Calculated properties

* cubic SrF2 (space group Fm-3m): r2SCAN net magnetic moment 0.00 μB per atom
* YFeAl (space group R-3m): r2SCAN net magnetic moment 0.00 μB per atom [measured: YFeAl (MgZn2 type, P63/mmc): saturation moment per atom = 0.033 μB]
* Ta2NiSi2 (space group C2/m): r2SCAN net magnetic moment 0.00 μB per atom
* TiFeCoAl (space group F-43m): PBEsol net magnetic moment 0.00 μB per atom
* Na3Fe5O8 (space group P-4): r²SCAN+U net magnetic moment 0.19 μB per atom
* SnIF (space group Pnma): r²SCAN+rVV10 net magnetic moment 0.00 μB per atom
* Cu2IO6 (space group C2): r²SCAN+rVV10 net magnetic moment 0.11 μB per atom
* Si5B2Se (space group I-42m): PBE net magnetic moment 0.00 μB per atom
* W2O3F6 (space group C2): r²SCAN+U+rVV10 net magnetic moment 0.00 μB per atom
* ZrVNi (space group Cmcm): PBE net magnetic moment 0.00 μB per atom
* AgSbBr4 (space group P2/m): r²SCAN+rVV10 net magnetic moment 0.00 μB per atom
* Rb2MnVF6 (space group Fm-3m): PBE net magnetic moment 0.20 μB per atom
* Cu3MnSe4 (space group P-43m): r²SCAN+rVV10 net magnetic moment 0.25 μB per atom
* USi2B2 (space group C2/m): r2SCAN net magnetic moment 0.00 μB per atom
* La2RhAuSn2 (space group P21/m): r2SCAN net magnetic moment 0.00 μB per atom
* NaCdAs (space group P4/nmm): r2SCAN net magnetic moment 0.00 μB per atom
* MnO(SeO3) (space group P21/m): r2SCAN net magnetic moment 0.00 μB per atom
* BeCN2 (space group I-4m2): HSE06+D3 net magnetic moment 0.00 μB per atom
* NaNiWCl6 (space group P222_1): r²SCAN+U+rVV10 net magnetic moment 0.00 μB per atom
* Fe3CoSi2 (space group P-3m1): r2SCAN net magnetic moment 0.85 μB per atom
* ScHfIr8 (space group Amm2): r2SCAN net magnetic moment 0.00 μB per atom
* NaCrN2 (space group I-42d): r2SCAN net magnetic moment 0.25 μB per atom
* RbHg4 (space group Cmmm): r2SCAN net magnetic moment 0.00 μB per atom
* Mg2Ni3Ga (space group P-3m1): r2SCAN net magnetic moment 0.14 μB per atom